{"formula": "α-cristobalite SiO2(101) slab with 4.9 single Si–OH groups per square nanometer of surface", "case": "reaction O-WF5* + iPrOH → O-WF4(OiPr)* + HF (co-reactant's ligand exchange; following O-H* + WF6 → O-WF5* + HF; the grafted W is bonded to one O of the surface), 1.63 nm² cell", "xc": "HSE06-D3(BJ)//r2SCAN+rVV10 with a ωB97M-V cluster correction", "remark": "not checked against measurements", "adsorption energy before reaction (negative if bound) [eV]": -0.95, "reaction energy (from the separated reactants to the separated products) [eV]": -0.37, "reaction energy (from the separated reactants to the adsorbed products, before desorption) [eV]": -0.61, "desorption energy of the gaseous product [eV]": 0.24}